Simulation summary

rhombohedral TlLu(CO3)2 (R-3, #148)
functional: PBE0
net spin moment: 0.00 μB/atom